According to PBEsol ΔSCF on r2SCAN+rVV10 geometries, a surface Ta atom (bonded to 5 N, and to C of the adsorbate; 0.5 Å below the adsorbate-free surface's top heavy atom) beside reacted acetylacetone (enol) (split into C5H7O (on Ta) and OH (on Ta)) on clean (100) facet of the cubic polymorph of TaN (distorted structure) (surface coverage 0.65 nm⁻²) (remark: its lab check passed, but had no case like this; the thin slab distorts; the surface is metastable, as it has a lower form; the slab is probably too thin, so it may be 0.4 eV off; other products may be lower) has a core-level Ta 4f7/2 binding-energy shift (relative to the substrate's own line) of -0.55 eV.

At the RPBE-D3//r2SCAN+rVV10 level, HCl on an a-InGaZnO4 surface with an OH density of 6.9 nm⁻² (molecularly adsorbed at 0.86 per nm²) (remark: not checked against measurements; one small patch, and a learned potential made the glass; the surface is metastable, as it has a lower form; at best metastable, as a reacted form is lower in r2SCAN+rVV10) shows an adsorption energy (negative if bound) of -0.26 eV.

According to scalar-relativistic r2SCAN, an isolated pair of neutral Ga and Rb atoms (lowest electronic state found, spin-unrestricted) has an expectation value of S² (2 Å apart) of 2.01, an expectation value of S² (2.2 Å apart) of 2.01, an expectation value of S² (2.4 Å apart) of 2.01, an expectation value of S² (2.6 Å apart) of 2.01 and an expectation value of S² (2.8 Å apart) of 2.01.

At the ωB97M-V/SMD//B3LYP-D4 level, the scission of the Si–O bond in the borosilicate glass model cluster SiF3-OB(OH)2 by aqueous OH⁻ (associative attack at 1 molar etchant, with 3 more water molecules included explicitly) (remark: this method missed its lab check) shows a Gibbs energy of the reactant complex relative to the separated reactants (25 °C) of -20.1 kJ/mol, a Gibbs energy of the first transition state relative to the separated reactants (Si-O forms and H transfer, 25 °C) of -4.4 kJ/mol, a Gibbs energy of the first intermediate relative to the separated reactants (adduct, 25 °C) of -87.4 kJ/mol, a Gibbs energy of the second transition state relative to the separated reactants (Si-O forms, 25 °C) of -52.4 kJ/mol, a Gibbs energy of the second intermediate relative to the separated reactants (adduct, 25 °C) of -64.4 kJ/mol and a Gibbs energy of the third transition state relative to the separated reactants (Si-O breaks and 3 H transfers, 25 °C) of -23.3 kJ/mol.

According to ωB97M-V//PBE0-D3(BJ), the gas-phase reaction SiMeCl3 + HF → SiFCl3 + CH4 (remark: not checked against measurements; the barrier from the reactants' complex may be much higher) has an activation enthalpy at 298 K (one step, from separated reactants) of 165.6 kJ/mol, a Gibbs energy of activation at 298 K and 1 bar (one step, from separated reactants) of 209 kJ/mol, a Gibbs energy of activation at 500 K and 1 bar (one step, from separated reactants) of 240 kJ/mol and a Gibbs energy of activation at 700 K and 1 bar (one step, from separated reactants) of 271 kJ/mol.

At the r2SCAN-D4//PBE0-D3(BJ) level, the gas-phase reaction cyclo[C(CH3)(SiCl3)CHCHCHCH] → cyclo[C(SiCl3)CHCHCHCH] + CH3 (remark: not checked against measurements) shows a reaction enthalpy at 298 K of 264.9 kJ/mol.

At the HSE06 on r2SCAN geometries level, an O atom (bonded to 3 In at 2.08 to 2.17 Å) in amorphous In-Ga-Zn-O (In:Ga:Zn = 10:1:1) (quenched structure 3, no defects) (remark: such values missed their lab check; a learned potential made the glass) shows a quadrupole coupling C_Q of ¹⁷O of 3.37 MHz.

According to r²SCAN, Fe on a lattice site in diamond (C) (spin state with total moment 0 μB for defect charge 0 and 1 μB for defect charge -1) (remark: from an extrapolated curve; such barriers missed their lab check, and real ones can be far lower) has a classical capture barrier from the configuration-coordinate curves (electron capture at charge 0) of 0.35 eV.

According to r2SCAN+rVV10, the reaction [C3H4F3S]* + MoO2Cl2 → Cl* + [C3H4F3S]MoO2Cl at a full inhibitor layer of CF3C2H4SH (bound by CF3C2H4SH + NH2* → C3H4SF3* + NH3; 3.4 per nm²) on amorphous Si3N4 with 4.3 NH2 and 4.3 NH per nm² (1.16 nm² cell) (remark: not checked against measurements; its edge-sharing tetrahedra may be unusually reactive; one patch of a glass that a learned potential made; the slab has a lower form) has a reaction energy (from the separated reactants to the adsorbed products) of -0.71 eV and a reaction energy (from the separated reactants to the separated products) of 0.28 eV.

According to r2SCAN+rVV10, tetragonal (P42/nmc) Hf0.5Zr0.5O2 with Ce on 3.12% of the cation sites (stress-free, one quasi-random Zr16Hf15CeO64 cell) has a density of 8.214 g/cm³ and an effective polar phonon frequency of 180 cm-1.

According to PBEsol, Y-Nb co-doped m-ZrO2 (P21/c), 6.25 cat% Y and 6.25 cat% Nb (epitaxially strained to the (001) plane of the polar phase at -2% biaxial strain, in its own lowest-energy orientation, single Zr28Y2Nb2O64 SQS) (remark: not checked against measurements) has an energy relative to the polar Pca21 film of -35.9 meV per formula unit.

At the HSE06 on r2SCAN+rVV10 geometries level, the Ruddlesden-Popper phase Ca3Hf2O7 (fully relaxed) (remark: not checked against measurements) shows an energy relative to 2 perovskite CaHfO3 + 1 rock-salt CaO of 182.1 meV per formula unit.

At the RPBE//rev-vdW-DF2 level, the surface reaction between Al(CH3)2* and MoCl5* giving Al(CH3)2Cl* and MoCl4* on molybdenum (321) (remark: this method puts whole depositions too far uphill) shows a reaction energy (each species adsorbed separately) of -0.33 eV.

At the r2SCAN + transition-state theory level, an O vacancy occupied by two H in amorphous Ga-Zn oxide with Ga:Zn = 5:1 (site average) (remark: a learned potential made the glass; not checked against measurements) shows a log10 of the lowest-barrier hop's rate per second (charge 0, from two H on metals to one H on metal and a hydroxyl, at 100 °C) of -4.9, a log10 of the lowest-barrier hop's rate per second (charge 0, from two H on metals to one H on metal and a hydroxyl, at 250 °C) of 0.3 and a log10 of the lowest-barrier hop's rate per second (charge 0, from two H on metals to one H on metal and a hydroxyl, at 400 °C) of 3.2.

According to binary-encounter-Bethe (BEB) theory on Hartree-Fock orbitals with an ωB97M-V threshold, gaseous TaCl4Br (name: bromotetrachlorotantalum) (remark: not checked against measurements; Hartree-Fock's electronic state may differ from DFT's) has an electron-impact ionization rate coefficient (Maxwellian electrons, kT = 2 eV) of 2.6e-16 m³/s, an electron-impact ionization rate coefficient (Maxwellian electrons, kT = 3 eV) of 2.8e-15 m³/s, an electron-impact ionization rate coefficient (Maxwellian electrons, kT = 5 eV) of 2.2e-14 m³/s and an electron-impact ionization rate coefficient (Maxwellian electrons, kT = 10 eV) of 1.3e-13 m³/s.

According to LDA on r2SCAN+rVV10 geometries, the 180° domain wall on (010) in polar orthorhombic (Pca21) Hf0.125Zr0.875O2 (wall without reversal of the tetragonal pattern, polar layer facing polar layer, one random supercell of 216 sites) (remark: not checked against measurements; a lower form on the path isn't counted) has a wall energy of 362 mJ/m² and a mean barrier for the wall to move one step, held flat (with oxygen staying in its cation tetrahedron) of 12 mJ/m².

According to r2SCAN+rVV10, a surface Si atom (bonded to Si and 3 Ti, and to 2 Si of the adsorbate; 0.1 Å above the adsorbate-free surface's top heavy atom) beside reacted Si2H6 (split into 2 × SiH3 (on Si and Ti)) on bare C54-TiSi2(001) (coverage 0.64 per nm²) (remark: the thin slab distorts; the surface is metastable, as it has a lower form; other products may be lower) has a bond length Si-Si of 2.49 Å, a shortest bond length Si-Ti of 2.58 Å, a longest bond length Si-Ti of 2.76 Å, a shortest bond length Si-Si (to the adsorbate) of 2.36 Å and a longest bond length Si-Si (to the adsorbate) of 2.45 Å.

At the ωB97X-D3(BJ) level, gaseous Co(CO)2(NO)(N2) (name: dicarbonyl(dinitrogen)(nitrosyl)cobalt) shows a Co-C distance (center to ligand) of 1.848 Å, a shortest Co-N distance (center to ligand) of 1.702 Å, a longest Co-N distance (center to ligand) of 1.996 Å, a C-Co-C angle of 103 degrees, a smallest C-Co-N angle of 101 degrees and a largest C-Co-N angle of 117 degrees.

At the rev-vdW-DF2 level, the reaction H2* + I* → HI* + H* on Al-terminated θ-CuAl2(001) (remark: this method missed its lab check; only an estimate, as no saddle converged) shows an activation barrier from the separately adsorbed reactants of 1.36 eV.

At the r²SCAN level, the Σ5 (310)[001] symmetric tilt grain boundary in diamond-cubic Ge (remark: not checked against measurements) shows a work of separation of 2.01 J/m².

According to ωB97M(2)//PBE0-D3(BJ), the gas-phase reaction RhCp(CO)(NMe3) → RhCp(CO) + NMe3 (remark: not checked against measurements; a ground state's spin is unsure) has a bond dissociation enthalpy at 298 K of 159.2 kJ/mol.

According to DLPNO-CCSD(T)/CBS//B3LYP-D4 plus ωB97M-V/SMD solvation, the aqueous cleavage of the Si-Ge bond of Si(GeH3)(OH)2-GeH3 (a cluster model of SiGe) by HF2⁻ (no further explicit waters, etchant at 1 mol/L, associative path) (remark: this method missed its lab check; with so few waters the separated reactants lie too high, so the etchant seems too reactive) has a Gibbs energy of the reactant complex relative to the separated reactants (25 °C) of -3.3 kJ/mol, a Gibbs energy of the first transition state relative to the separated reactants (Si-F forms, 25 °C) of 36.2 kJ/mol, a Gibbs energy of the first intermediate relative to the separated reactants (adduct, 25 °C) of 13.8 kJ/mol, a Gibbs energy of the second transition state relative to the separated reactants (Si-Ge breaks, 25 °C) of 13.4 kJ/mol, a Gibbs energy of the second intermediate relative to the separated reactants (with the bond broken and a new group on the center, 25 °C) of 2.3 kJ/mol and a Gibbs energy of the third transition state relative to the separated reactants (2 H transfers, 25 °C) of 3.6 kJ/mol.

According to LAK on r2SCAN geometries, an O atom (bonded to 2 Ga and 1 Zn; 2.70 Å from the defect) at an O vacancy holding two H (charge +2; as one H on metal and a hydroxyl; the missing O was bonded to 1 In and 2 Ga; nearest metals Ga at 2.0 Å, In at 2.0 Å, Ga at 2.5 Å, Zn at 3.5 Å and Ga at 3.5 Å) in amorphous In-Ga-Zn-O (In:Ga:Zn = 2:3:1) (remark: such values missed their lab check; a learned potential made the glass) has a quadrupole coupling C_Q of ¹⁷O of 4.47 MHz.

At the (RPA+rSE)@PBEsol//r2SCAN+rVV10 level, the reaction HF(g) → HF(surface, split or whole) on clean p(2×2)-reconstructed Si(100) surface with asymmetric (buckled) dimers after uptake of 1.7 HF/nm² (periodic surface cell, 1.18 nm² in area) (remark: r2SCAN+rVV10 missed its lab check on metals) shows a mean reaction energy (from zero up to this coverage) of -3.16 eV.

At the r2SCAN+rVV10 level, the reaction Ga(CH3)3(g) → Ga(CH3)2* + CH3* (dissociative adsorption; Ga(CH3)2 goes to the As atom and CH3 to the Ga atom) at two top atoms that surface each other across a trough (bare Ga and bare As) on clean GaAs (110) (slab model with a 1.35 nm² lateral cell) shows a zero-point correction to the reaction energy (from the separated reactants to the product) of 0.03 eV.

At the transition-state theory on r2SCAN+rVV10 level, (cyclopentadienyl)tris(dimethylamido)hafnium adsorbed on a full inhibitor layer of 1,3-dimethylimidazol-2-ylidene (bound by IMe → C5H7N2* + ½ H2; 3.4 per nm²) on bare (111) face of copper (in-plane cell area 1.48 nm², pressure of the gas 10 Pa) (remark: not checked against measurements; with estimated vibrations) shows a log10 of the equilibrium fractional coverage by the intact molecule, ignoring reactions (250 °C) of -8.2.

According to HSE06 at r2SCAN's lattice, a vacancy of O next to interstitial H in monoclinic HfO2 (space group P21/c) (charge -1, at a 4-fold site of O, C1 symmetry) has a bond length H-Hf (the shortest at the defect) of 1.978 Å.

According to LAK on r2SCAN geometries, a Ga atom (bonded to 4 O; 3.59 Å from the defect) at interstitial H (charge -1; as H on metal; nearest metals Ga at 1.6 Å, Zn at 1.8 Å, Ga at 3.0 Å, Ga at 3.3 Å and Zn at 3.4 Å) in amorphous In-Ga-Zn-O (In:Ga:Zn = 1:3:2) (remark: such values missed their lab check; a learned potential made the glass; usually not the lowest form at this charge) has a quadrupole coupling C_Q of ⁷¹Ga of -19.7 MHz.

According to r2SCAN + T-matrix and Boltzmann transport, substitutional P on the O site in B1 MgO (neutral charge state, 1 unpaired electron, defect concentration 1 × 10²⁰ cm⁻³) (remark: this method missed its lab check; leaves out scattering by the defect's spin or reorientation; the change in the bonds probably reaches beyond the atoms calculated) has a mean phonon-defect scattering rate from the mass change alone (2 THz) of 0.033 ns⁻¹, a mean phonon-defect scattering rate from the mass change alone (3 THz) of 0.17 ns⁻¹, a mean phonon-defect scattering rate from the mass change alone (4 THz) of 0.59 ns⁻¹, a mean phonon-defect scattering rate from the mass change alone (6 THz) of 3.7 ns⁻¹, a mean phonon-defect scattering rate from the mass change alone (8 THz) of 8.9 ns⁻¹ and a mean phonon-defect scattering rate from the mass change alone (12 THz) of 19 ns⁻¹.

At the RPBE//r2SCAN+rVV10 level, the ligand transfer F* + SiCl2(CH3)2 → Cl* + SiFCl(CH3)2, which hands Cl to a top Hf atom (originally bonded to 6 F) on amorphous HfF4 model (periodic surface cell, 1.39 nm² in area) (remark: r2SCAN+rVV10 missed its lab check on barriers; one site of one small amorphous model) shows an activation barrier (from the adsorbed state) of 0.90 eV, a transition-state energy (relative to the separated reactants) of 0.95 eV, a reverse barrier (from the adsorbed products) of 0.67 eV and an overall barrier (largest rise from any state to a later one, desorption included) of 0.95 eV.

At the r²SCAN level, one absorbed water molecule (undissociated or split into a hydroxyl pair) in an amorphous oxide with cation ratio In:Ga:Zn = 1:1:2 (at a site beside a void where it rests at charge 0 as two hydroxyls, with O bonded to Zn at 1.94 Å, Zn at 2.00 Å, In at 2.35 Å, and O bonded to Zn at 2.05 Å, In at 2.21 Å, Fermi level at the conduction band minimum, against water vapour) (remark: a learned potential made the glass; not checked against measurements, and a related check on crystals missed; without dispersion; one site in one model; includes a lasting rearrangement of the glass) shows a formation energy (charge 0) of -1.70 eV.

At the a mean-field microkinetic model on rev-vdW-DF2 (worse than guessing on published processes) level, thermal ALD of IrSi on Si-terminated IrSi(011) (axes b < a < c) from Ir(Me-amd)(CO)2, then Si2H6 (doses: 10 Pa for 2 s then 100 Pa for 10 s, with 5 s purges, Me-amd: N,N'-dimethylacetamidinate) (remark: this model missed its lab check; growth from the precursor alone may be false; the precursor already loosens a ligand as it lands; the model has no sink for the precursor's carbon, so any that stays limits growth; unlimited, CVD-like growth from an endless supply of gas, off the film's composition, with solid C favoured) shows a net Ir growth per cycle (300 °C) of 120 atoms/nm², a net Si growth per cycle (300 °C) of 200 atoms/nm², a net Ir growth per cycle (400 °C) of 3200 atoms/nm² and a net Si growth per cycle (400 °C) of 5300 atoms/nm².